Computed values

TiWSiC₃(112̄0) surface (P3m1, No. 156), t_film = 4.7 Å by r²SCAN => average nearest-neighbor distance 1.893 Å, distance between the top and bottom atomic planes of the slab 3.342 Å, minimum distance between any two atoms 1.783 Å
Al₂Ca₄N, (110) film, slab thickness of about 8 Å, indexed in the ordered cell, Ca atoms nearest the surface replaced with Mg by GGA-PBEsol => average nearest-neighbor distance 2.386 Å, thickness between the outermost atoms 6.591 Å, shortest interatomic distance between a substituted site and the remainder of the film 2.027 Å
SrAl2 (P6/mmm), (11-20) surface, 11.6 Å film by GGA-PBEsol => average nearest-neighbor distance 2.900 Å, distance between the top and bottom atomic planes of the slab 9.679 Å, minimum distance between any two atoms 2.629 Å
ordered HfS₀.₅Se₁.₅ (Pmn2₁, No. 31), sheet, 2L by HSE06+D3 => average nearest-neighbor distance 2.597 Å, thickness between the outermost atoms 9.568 Å, mean interlayer d-spacing 6.411 Å
CoVAs, (110) film, slab thickness of about 8 Å, indexed in the ordered cell, Co atoms nearest the surface replaced with Fe by GGA-PBEsol => average nearest-neighbor distance 2.260 Å, thickness between the outermost atoms 6.070 Å, shortest interatomic distance between a substituted site and the remainder of the film 2.115 Å
CrIrCo2 (Cmcm), (001) surface, 4.0 Å film by GGA-PBEsol (remark: doubtful) => average nearest-neighbor distance 2.393 Å, distance between the top and bottom atomic planes of the slab 1.977 Å, minimum distance between any two atoms 2.391 Å
TiSnS3Se (Imm2), (110) surface, 10.1 Å film by r²SCAN => average nearest-neighbor distance 2.344 Å, distance between the top and bottom atomic planes of the slab 10.62 Å, minimum distance between any two atoms 2.208 Å
Ir4CuAl5 (P4/mmm), (110) surface, 8.4 Å film by r²SCAN => average nearest-neighbor distance 2.535 Å, distance between the top and bottom atomic planes of the slab 6.588 Å, minimum distance between any two atoms 2.494 Å
dinickel silicide(100) surface (P4/nmm, No. 129), t_film = 15.3 Å by r²SCAN => average nearest-neighbor distance 2.235 Å, distance between the top and bottom atomic planes of the slab 13.71 Å, minimum distance between any two atoms 2.208 Å
InSb₂Se (R3m, No. 160), sheet, 1 monolayer by r²SCAN+D3(BJ) => average nearest-neighbor distance 2.768 Å, thickness between the outermost atoms 5.260 Å, a 4.052 Å
Hf2WSi2 (P4/mbm), (100) surface, 13.2 Å film by r²SCAN => average nearest-neighbor distance 2.553 Å, distance between the top and bottom atomic planes of the slab 12.01 Å, minimum distance between any two atoms 2.406 Å
ScLa₄(110) surface (I4/mmm, No. 139), t_film = 5.1 Å by r²SCAN => average nearest-neighbor distance 3.376 Å, distance between the top and bottom atomic planes of the slab 2.616 Å, minimum distance between any two atoms 3.190 Å
SbNbSe4 (C2/m), sheet, 2 layers by r²SCAN+D3(BJ) => average nearest-neighbor distance 2.588 Å, thickness between the outermost atoms 9.370 Å, mean interlayer d-spacing 6.184 Å
La2Ru2Ga2C (C2/m), (010) surface, 10.6 Å film by r²SCAN => average nearest-neighbor distance 2.285 Å, distance between the top and bottom atomic planes of the slab 8.546 Å, minimum distance between any two atoms 1.822 Å
CdLi₂Sb, (110) film, thickness ~7 Å, Tl replacing the outermost Cd atoms by GGA-PBEsol => average nearest-neighbor distance 2.860 Å, thickness between the outermost atoms 5.418 Å, shortest interatomic distance between a substituted site and the remainder of the film 2.988 Å
InZr₂(100) surface (C2/m, No. 12), t_film = 11.5 Å by r²SCAN => average nearest-neighbor distance 3.062 Å, distance between the top and bottom atomic planes of the slab 10.67 Å, minimum distance between any two atoms 3.032 Å
Fe2IrAl3 (P4/mmm), (110) surface, 4.1 Å film by GGA-PBEsol => average nearest-neighbor distance 2.496 Å, distance between the top and bottom atomic planes of the slab 2.812 Å, minimum distance between any two atoms 2.492 Å
ordered Ta₀.₆Nb₀.₄W(110) surface (P2/m, No. 10), t_film = 4.7 Å by r²SCAN => average nearest-neighbor distance 2.580 Å, distance between the top and bottom atomic planes of the slab 4.117 Å, minimum distance between any two atoms 2.465 Å
GaNiF₆(101̄0) surface (R3̄, No. 148), t_film = 4.2 Å by r²SCAN => average nearest-neighbor distance 1.801 Å, distance between the top and bottom atomic planes of the slab 4.941 Å, minimum distance between any two atoms 1.721 Å
CsCl-type AlOs(110) surface, t_film = 6.4 Å by r²SCAN => average nearest-neighbor distance 2.571 Å, distance between the top and bottom atomic planes of the slab 4.304 Å, minimum distance between any two atoms 2.545 Å
trilithium tantalate(010) surface (C2/m, No. 12), t_film = 7.6 Å by HSE06 => average nearest-neighbor distance 1.905 Å, distance between the top and bottom atomic planes of the slab 7.528 Å, minimum distance between any two atoms 1.786 Å
Nb₃Ti₃Zr(001) surface (P2₁/m, No. 11), t_film = 14.6 Å by r²SCAN => average nearest-neighbor distance 2.721 Å, distance between the top and bottom atomic planes of the slab 13.98 Å, minimum distance between any two atoms 2.644 Å
V₅TaC₄(100) surface (C2/m, No. 12), t_film = 12.3 Å by r²SCAN => average nearest-neighbor distance 2.012 Å, distance between the top and bottom atomic planes of the slab 10.68 Å, minimum distance between any two atoms 1.954 Å
Sc₂Fe₂CSn₂(010) surface (C2/m, No. 12), t_film = 6.7 Å by r²SCAN => average nearest-neighbor distance 2.174 Å, distance between the top and bottom atomic planes of the slab 5.426 Å, minimum distance between any two atoms 1.818 Å